Computed values

* interstitial O near the a-HfO<sub>2</sub>/a-InGaZnO<sub>4</sub> interface, 3.2 Å into the amorphous HfO2 from interface 2, bonded to 1 Hf + 1 O at charge +2, bonded to 1 Ga + 2 In + 1 Zn at charge -2: TASK (remark: one site in one model; the defect moves or rebonds away from this site; its depth differs with its charge; the same calculation in HSE06 missed its lab check) Hubbard U of the defect level, U_eff, with q = 0 as the middle charge state 1.92 eV
* amorphous In-Ga-Zn oxide (In:Ga:Zn = 3:2:1), O atom (neighbours Ga at 1.86 Å (which has 5 O), Zn at 2.01 Å (5 O), In at 2.13 Å (6 O)), defect-free, quenched sample 2, 1 eV broadening, energy scale calibrated to ZnO's measured peak: r2SCAN with half a core hole (remark: not checked against measurements; a learned potential made the glass) absolute height of the 1st of 2 peaks in the oxygen K-edge absorption spectrum 0.89 Mb, σ<sub>peak</sub> (O K-edge, 2nd of 2 peaks) 1.23 Mb
* dissociation of adsorbed SiH<sub>4</sub> into adsorbed SiH<sub>3</sub> and adsorbed H on the Si-terminated (011) surface of PtSi (b < a < c setting) precovered with 10.1 F per nm², 1.58 nm² surface supercell: RPBE//rev-vdW-DF2 (remark: the surface itself rearranges; the layer rearranges into a lower form than its reference; an adsorbed state may be short-lived; it may split as it lands; the layer has a lower arrangement that the search missed; counts from the reactant's rearranged layer; the top may be too high, as its layer is in a higher form than the reactant's; may include a further rebuilding of the surface; the barrier may be too low, as DFT didn't follow the whole path) activation barrier relative to the adsorbed reactant 1.61 eV
* amorphous In-Zn-O with In:Zn = 1:5, O atom (bonded to 1 In and 3 Zn; 3.23 Å from the defect) at an O vacancy (charge 0; the missing O was bonded to 4 Zn; nearest metals Zn at 1.6 Å, Zn at 1.8 Å, Zn at 1.8 Å, Zn at 2.2 Å and Zn at 2.7 Å): DFT (r2SCAN) (remark: not checked against measurements; a learned potential made the glass; it may ionize in a larger cell; with the core hole its sign may differ) initial-state ΔBE(O 1s) vs. the O mean in the defect-free film 0.04 eV, initial-state ΔBE(O 1s) vs. the same atom without the defect -0.01 eV
* m-HfO<sub>2</sub>, substitutional strontium impurity at the hafnium site complexed with a substitutional nitrogen impurity at the oxygen site (Sr<sub>Hf</sub>–N<sub>O</sub>), charge +2, spin 1/2, on the O site with 3 Hf at a mean 2.08 Å, about C1 symmetry, nucleus: Hf with 7 O at 2.03 to 2.36 Å, 3.24 Å from the atom with the most spin: hybrid DFT (HSE06) (remark: the isotropic part lacks core polarization) isotropic hyperfine coupling constant of ¹⁷⁷Hf 17.1 MHz, axial part (A∥ − A<sub>iso</sub>)/2 of the ¹⁷⁷Hf hyperfine tensor 1.83 MHz
* gas-phase dissociative ionization e⁻ + MnCp(CO)(CNMe) → MnCp(CNMe) + CO⁺ + 2 e⁻, CNMe: methyl isocyanide: r2SCAN-D4//ωB97X-D3(BJ) (remark: not checked against measurements; a ground state's spin is unsure) thermodynamic threshold (T = 0 K) 15.33 eV
* single gas-phase pair of neutral Lu and Pb atoms, lowest-energy electronic solution found, vs. two non-interacting atoms: scalar-relativistic LDA (remark: not checked against measurements) interaction potential at an internuclear distance of 1 Å 325.8 eV, interaction potential at an internuclear distance of 1.1 Å 208.2 eV
* ordered Mg<sub>0.25</sub>Zn<sub>0.75</sub>Se [P-43m, #215], substitutional arsenic impurity at the magnesium site (As<sub>Mg</sub>), ordered structure, atoms exchanged with the bulk elements: r2SCAN with HSE06 band edges (remark: not checked against measurements) defect formation energy with E<sub>F</sub> halfway between the VBM and CBM 4.02 eV, preferred defect charge q with the electron chemical potential at mid-gap 1 e
* β-Ga2O3 [C2/m], Mg on Ga's site next to interstitial Ga, charge +1, spin 1/2, on the Ga site with 6 O at a mean 2.00 Å, about C1 symmetry, nucleus: O with 3 Ga at 1.82 to 1.84 Å, 1.82 Å from the atom with the most spin: r2SCAN on HSE06 geometries (remark: this charge is never the stable one) ¹⁷O quadrupolar coupling constant C<sub>Q</sub> 6.09 MHz, ∫(ρ↑ − ρ↓) dV over the atom's Voronoi cell 0.055 electrons
* Ru [P63/mmc], ordered alloy with Pb on 1 of 16 Ru sites, neutral Ru15Pb cell of symmetry P-6m2, in tension along [0001], other stresses relaxed: DFT (r2SCAN) (remark: run without spin, though a magnetic state lies lower at the highest stress) length of the most stretched Ru–Ru bond at 10% tensile strain 2.899 Å, length of the most stretched Ru–Ru bond at 12.5% tensile strain 3.018 Å, length of the most stretched Ru–Ru bond at 15% tensile strain 3.112 Å, length of the most stretched Ru–Ru bond at 17.5% tensile strain 3.197 Å
* gas-phase ion-pair formation e⁻ + CrO2(OH)(OiPr) → CrO2(OiPr)⁺ (rearranged) + OH⁻ + e⁻: r2SCAN-D4//ωB97X-D3(BJ) (remark: not checked against measurements) thermodynamic threshold (T = 0 K) 10.21 eV
* sapphire (Al<sub>2</sub>O<sub>3</sub>), substitutional fluorine impurity at the oxygen site complexed with a substitutional chlorine impurity at the oxygen site (F<sub>O</sub>–Cl<sub>O</sub>), ground-state structure at each charge state q: DD-r2SCAN (remark: not checked against measurements) lowest eigenvalue of the elastic dipole tensor in charge state 0 (positive for lattice expansion) 20.3 eV, intermediate eigenvalue of the elastic dipole tensor in charge state 0 (positive for lattice expansion) 32.5 eV, largest principal value of the elastic dipole tensor in charge state 0 (positive for lattice expansion) 42.4 eV
* Zn(C<sub>2</sub>H<sub>5</sub>)F on the (111) surface of platinum: r2SCAN+rVV10//rev-vdW-DF2 (remark: the same calculation in rev-vdW-DF2 missed its lab check) binding energy to the surface (negative if bound) -1.59 eV, reaction energy to form it from solid zinc and gaseous CH<sub>4</sub>, HF and H<sub>2</sub> 0.51 eV
* wurtzite AlN [P63mc], Cr on Al's site, charge +2, spin 1/2, about Cs symmetry, nucleus: Al with 4 N at 1.87 to 1.97 Å, 3.16 Å from the atom with the most spin, mean of 2 alike: hybrid DFT (HSE06) quadrupole coupling constant C<sub>Q</sub>(²⁷Al) 8.00 MHz, electric field gradient asymmetry parameter 0.30, ∫(ρ↑ − ρ↓) dV over the atom's Voronoi cell 0.005 electrons, spin-up minus spin-down s occupation in the atom's PAW sphere 0.001 electrons, p-orbital spin population in the atom's PAW sphere 0.003 electrons
* aqueous cleavage of the Si-C bond of Si(OH)-CH2 at a corner of the cage Si4(CH2)6, whose other corners bear H (a cluster model of SiC) by acid hydrolysis with H3O⁺, with 3 extra water molecules treated explicitly, 1 mol L⁻¹ etchant, via a dissociative pathway: r2SCAN-D4/SMD//B3LYP-D4 (remark: this method missed its lab check; probably too high, as the hydronium must stay beside the bond) Gibbs free energy barrier at 25 °C (largest rise from the reactants or any preceding minimum) 145.3 kJ/mol, log10 of the per-bond transition state theory rate in s⁻¹ at 25 °C in 1 M etchant -12.7
* alpha-quartz SiO2 [P3221], Zr on Si's site next to interstitial F, charge 0, spin 1/2, about C1 symmetry, nucleus: Zr with 4 O at 1.91 to 2.16 Å and 1 F at 2.07 Å, part of the defect, 2.16 Å from the atom with the most spin: r2SCAN on HSE06 geometries (remark: the isotropic part lacks core polarization; in a test radical the isotropic part was over 25% off the all-electron value) ⁹¹Zr anisotropic hyperfine coupling constant b (A∥ = a + 2b) -1.30 MHz